DFT results

[r²SCAN] a-InGaZnO4 cooled at a rate of 270 × 10¹² K/s, Ga atom (with a share of the trapped electrons; neighbours O at 1.89, 1.90 and 1.91 Å; nearest metal Ga at 2.37 Å; 2.28 Å from the defect) at interstitial H (charge -1; as a hydroxyl; nearest metals Ga at 2.3 Å, Ga at 2.6 Å, In at 2.9 Å, Ga at 2.9 Å and Zn at 3.0 Å) (remark: a learned potential made the glass; metals trap two of the electrons, and in HSE06 such forms are almost never as stable as charge +1; includes a lasting rearrangement of the glass): gain of s electrons in the atom's sphere (relative to the same atom without the defect) = 0.13